Compound & System & Theory & Harmonic vibrational frequency (64-site supercell, single k-point) [1/cm] \\
\hline
silicon-I & fluorine–platinum defect pair (F_i–Pt_Si), charge 0, C1 but nearly Cs symmetry, local vibrational mode: the only one, mainly a stretch of Si-F & PBEsol at r2SCAN's lattice & 557 \\